The (112̄0) surface plane of CaIr₂O₆ (space group No. 162) (5.2 Å thick film) was studied in r2SCAN meta-GGA, where its mean distance to the nearest neighbour equals 1.919 Å, its distance between the film's outermost nuclei equals 4.467 Å and its shortest distance between two atoms equals 1.800 Å.
Within r2SCAN meta-GGA, the (110) surface plane of Fe₈Co (space group No. 139) (11.9 Å thick film) is found to have a mean distance to the nearest neighbour of 2.450 Å, a distance between the film's outermost nuclei of 10.10 Å and a shortest distance between two atoms of 2.416 Å.
Within r2SCAN meta-GGA, the (010) surface plane of Y₃Au₄Ga₂ (space group No. 12) (9.0 Å thick film) is found to have a mean distance to the nearest neighbour of 2.696 Å, a distance between the film's outermost nuclei of 7.367 Å and a shortest distance between two atoms of 2.549 Å.
The (110) surface plane of KAuC₂ (space group No. 123) (14.9 Å thick film) was studied in HSE06 hybrid DFT, where its mean distance to the nearest neighbour equals 1.886 Å, its distance between the film's outermost nuclei equals 12.24 Å and its shortest distance between two atoms equals 1.235 Å.
The (100) surface of Cs2CaCl2I2 (space group I4/mmm) (13.5 Å film) was studied in HSE06 hybrid DFT, where its mean distance to the nearest neighbour equals 3.116 Å, its distance between the film's outermost nuclei equals 11.27 Å and its shortest distance between two atoms equals 2.677 Å.
The (010) surface plane of MnPt₂Zn₈ (space group No. 71) (10.5 Å thick film) was studied in r2SCAN meta-GGA (remark: not the ground state), where its mean distance to the nearest neighbour equals 2.579 Å, its distance between the film's outermost nuclei equals 9.727 Å and its shortest distance between two atoms equals 2.526 Å.
Within r2SCAN meta-GGA, the (110) surface plane of Pd₂AuSn₄ (space group No. 12) (11.2 Å thick film) is found to have a mean distance to the nearest neighbour of 2.688 Å, a distance between the film's outermost nuclei of 9.803 Å and a shortest distance between two atoms of 2.630 Å.
The (101) surface plane of Sc₃Ir₂Ni (space group No. 123) (9.0 Å thick film) was studied in r2SCAN meta-GGA, where its mean distance to the nearest neighbour equals 2.625 Å, its distance between the film's outermost nuclei equals 7.785 Å and its shortest distance between two atoms equals 2.517 Å.